Computed values

With transition-state theory on rev-vdW-DF2//r2SCAN+rVV10, we obtain for the reaction Ru(EtCp)(dmpd) → Ru(dmpd)* + EtCp* (Ru(EtCp)(dmpd) = (2,4-dimethylpentadienyl)(ethylcyclopentadienyl)ruthenium) at a full inhibitor layer of butylphosphonic acid (bound by BuPO3H2 → PC4H10O3* + ½ H2; 5.6 per nm²), less one molecule per cell, on clean (100)-oriented TiN surface (surface cell area 1.78 nm², p = 10 Pa) (remark: not checked against measurements; a surface atom is drawn up, over an unknown barrier; from a constrained structure, not a true saddle; its electronic state is in doubt; the top may be a constrained point on the way into the layer; with estimated vibrations) a log10[k(250 °C)/s⁻¹] for the adsorbed precursor state reacting of -68.9. Calculations on the reaction EtSH → C2H5S* + H* (by C-H scission; EtSH = ethanethiol) on bare W(110) (1.13 nm² cell, gas at 10 Pa) with transition-state theory on rev-vdW-DF2//r2SCAN+rVV10 (remark: this method missed its lab check on sticking probabilities; with estimated vibrations) yield a log10[k(250 °C)/s⁻¹] for the adsorbed precursor state reacting of 7.1. With transition-state theory on rev-vdW-DF2//r2SCAN+rVV10, we obtain for the reaction N-H* + MoO2Cl2 → N-MoO2Cl* + HCl at a full inhibitor layer of butylamine (bound by BuNH2 → C4H11N*; 1.7 per nm²) on amorphous Si3N4 with 4.3 NH2 and 4.3 NH per nm² (1.16 nm² cell, gas at 10 Pa) (remark: not checked against measurements; an unconfirmed saddle; its edge-sharing tetrahedra may be unusually reactive; one patch of a glass that a learned potential made; the slab has a lower form; with estimated vibrations) a log10[k(400 °C)/s⁻¹] for the adsorbed precursor state reacting of 8.8. Calculations on the reaction O-[C3H7Cl2Si]* + HfCp(NMe2)3 → O-Hf(C5H5)(NMe2)2* + [C3H7Cl2Si]NMe2 (HfCp(NMe2)3 = (cyclopentadienyl)tris(dimethylamido)hafnium) at a full inhibitor layer of trichloro(propyl)silane (bound by Si(nPr)Cl3 + H* → SiC3H7Cl2* + HCl; 2.5 per nm²) on amorphous HfO2 with 6.7 OH/nm² (surface cell area 1.19 nm², p = 10 Pa) with transition-state theory on HSE06-D3(BJ)//r2SCAN+rVV10 (remark: not checked against measurements; from a constrained structure, not a true saddle; one patch of a glass that a learned potential made; with estimated vibrations) yield a log10[k(250 °C)/s⁻¹] for the adsorbed precursor state reacting of -28.6.